At the r²SCAN level, ZrPtSi (F-43m) shows a formation energy per atom of -1.14 eV per atom.
According to r2SCAN+rVV10, ReMoSe<sub>4</sub> (No. 8) (remark: doubtful: it includes the strain energy of another functional's geometry) has a formation energy per atom of -0.46 eV per atom.
At the GGA-PBEsol level, Co3O4 (Fd-3m) (remark: not the ground state) shows a formation energy per atom of -1.06 eV per atom. As measured, it has a formation enthalpy of -892 kJ/mol (cubic).
According to MS2, ordered In<sub>0.5</sub>Ga<sub>0.5</sub>AlS<sub>3</sub> (No. 8) (remark: doubtful: it includes the strain energy of another functional's geometry) has a formation energy per atom of -0.89 eV per atom.
According to WC, Li2Lu (Fd-3m) has a formation energy per atom of 0.16 eV per atom.
According to GGA-PBEsol, Cu2ZnZrSe4 (I-42m) has a formation energy per atom of -0.59 eV per atom.
According to GGA-PBEsol, LiScN2Br2 (P21/c) has a formation energy per atom of -1.05 eV per atom.
According to PET-OMAD-S (machine-learned potential), Na2Cu2SeTe (P4mm) has a formation energy per atom of -0.50 eV per atom.
According to GGA-PBEsol, zincblende HfC has a formation energy per atom of -0.29 eV per atom. Experimentally, HfC (B1, Fm-3m) has a formation enthalpy of -230.3 kJ/mol, or -1.193 eV/atom (298 K).
At the GGA-PBE level, Mo3InS3 (P63/m) (remark: doubtful: it includes the strain energy of another functional's geometry) shows a formation energy per atom of -0.48 eV per atom.
According to PET-MAD-S 1.6 (machine-learned potential), AlRhLi<sub>2</sub> (No. 216) has a formation energy per atom of -0.49 eV per atom.
At the DFT-LDA level, BiAuNCl (No. 160) shows a formation energy per atom of 0.22 eV per atom.